{"formula": "amorphous InGaZnO4", "case": "O atom (bonded to 2 In and 1 Ga; 2.68 Å from the defect) at an O vacancy (charge 0; the missing O was bonded to 1 In, 1 Ga and 1 Zn; nearest metals In at 1.6 Å, Ga at 1.6 Å, Zn at 2.7 Å, Zn at 3.1 Å and Ga at 3.4 Å)", "xc": "LAK on r²SCAN geometries", "remark": "such values missed their lab check; a learned potential made the glass", "quadrupole coupling C_Q of ¹⁷O [MHz]": 4.15}
{"formula": "amorphous In2O3", "case": "O atom (bonded to 4 In; 3.36 Å from the defect) at an O vacancy holding one H (charge +1; as H on metal; the missing O was bonded to 3 In; nearest metals In at 2.0 Å, In at 2.2 Å, In at 2.5 Å, In at 3.2 Å and In at 3.7 Å)", "xc": "r²SCAN", "remark": "such values missed their lab check; a learned potential made the glass", "quadrupole coupling C_Q of ¹⁷O [MHz]": -1.90, "field-gradient asymmetry η": 0.60}
{"formula": "amorphous In-Ga-Zn-O (In:Ga:Zn = 2:1:1)", "case": "O atom (bonded to 1 Ga and 2 Zn; 3.38 Å from the defect) at an O vacancy (charge +2; the missing O was bonded to 1 In and 2 Ga; nearest metals In at 2.0 Å, Ga at 2.6 Å, Ga at 2.7 Å, Zn at 3.1 Å and Zn at 3.3 Å)", "xc": "r²SCAN", "remark": "such values missed their lab check; a learned potential made the glass", "quadrupole coupling C_Q of ¹⁷O [MHz]": 4.77, "field-gradient asymmetry η": 0.44}
{"formula": "amorphous In-Ga-Zn-O (In:Ga:Zn = 1:2:1)", "case": "O atom (bonded to 3 In and 1 Ga; to 2 In and 1 Ga without the defect; 3.41 Å from the defect) at interstitial H (charge +1; as a hydroxyl; nearest metals In at 2.7 Å, Ga at 2.9 Å, In at 2.9 Å, Ga at 3.2 Å and Ga at 3.3 Å)", "xc": "LAK on r²SCAN geometries", "remark": "such values missed their lab check; a learned potential made the glass; includes a lasting rearrangement of the glass", "quadrupole coupling C_Q of ¹⁷O [MHz]": -2.28}
{"formula": "amorphous In-Ga-Zn-O (In:Ga:Zn = 1:1:2)", "case": "O atom (bonded to 3 In; 3.33 Å from the defect) at an O vacancy (charge +2; the missing O was bonded to 1 In, 1 Ga and 2 Zn; nearest metals Zn at 2.4 Å, In at 2.4 Å, Zn at 2.6 Å, Ga at 2.8 Å and Ga at 3.6 Å)", "xc": "HSE06 on r²SCAN geometries", "remark": "such values missed their lab check; a learned potential made the glass; includes a lasting rearrangement of the glass", "quadrupole coupling C_Q of ¹⁷O [MHz]": 3.47}